{"formula": "Cu4CaCdSi2Te8", "sg": "Amm2", "xc": "MN15", "remark": "doubtful: it includes the strain energy of another functional's geometry", "mixing energy relative to Cu2CaSiTe4 and Cu2CdSiTe4 in the I-42m structure [meV atom⁻¹]": 13.68}